B1WC run on monoclinic W₃LuLaO₁₂ in #9 finished: onset of strong absorption (10 per μm) = 5.367 eV, reflectance at 589 nm = 12.18 %, refractive index at 589 nm = 2.072, extinction coefficient at 589 nm = 0.000, refractive index at 193 nm = 2.689, extinction coefficient at 193 nm = 1.036
AM05 run on Co7NiCu4 in P3m1 finished: density of states within about 0.4 eV of the Fermi level = 0.882 states/eV per atom, spin polarisation near the Fermi level = -36.67 %, largest spin moment on one atom = 1.549 μB
SevenNet-0 (machine-learned potential) run on U4ReOsAl6 in P-3m1 finished: volume = 18.2 Å³ per atom
GGA-PBEsol run on orthorhombic Al₂AuPdCa in #42 finished: volume = 19.3 Å³ per atom
HSE06+D3 run on stibnite antimony trisulfide in #62 finished: theoretical band gap = 1.86 eV; vs experimental value: band gap 1.72 eV (orthorhombic, 298 K, direct)
MACE-MPA-0 (machine-learned potential) run on MgPd7As2Te2 in I4/mmm, Si substituting for As, 1 in 4 finished: substitution energy = 0.01 eV
GGA-PBEsol run on monoclinic NbHfC in #8 finished: formation energy = -0.60 eV per atom
SG4 run on Y₃Ca, (0001) film, ~11 Å thick ({0001} of the parent hexagonal lattice), outermost Ca replaced by Mg finished: theoretical band gap = 0.00 eV
r²SCAN+rVV10 run on Na5InS4 in P21/m finished: theoretical widest gap near the Fermi level = 2.542 eV, theoretical gap between filled and empty levels = 2.542 eV
HISS run on NaTaN2 in I-42d, (110) surface, 11.3 Å film (remark: doubtful: it includes the strain energy of another functional's geometry) finished: surface energy = 2.07 J/m²
GGA-PBEsol run on stannite Cu2CdSnS4 in I-42m, Mn substituting for Cu, 1 in 8 finished: substitution energy = 0.44 eV
HSE run on BeCdSe2 in I-42d, neutral Be vacancy, 32-atom cell finished: theoretical widest gap near the Fermi level = 2.447 eV, theoretical gap between filled and empty levels = 0.000 eV